Simulation summary

When a two-dimensional crystal of GeSe (uniaxial strain εxx = +3%, x ∥ shortest lattice vector) is calculated with PBEsol, the energy relative to the unstrained cell is 4.624 meV/atom and the uniaxial stress, positive in tension is 1.244 N/m.
When Hf3VCN3 [Amm2] (+1.5% shear strain between [010] and [001]) is calculated with LDA (remark: doubtful), the energy relative to the unstrained cell is 1.158 meV/atom and the shear stress is 2.308 GPa.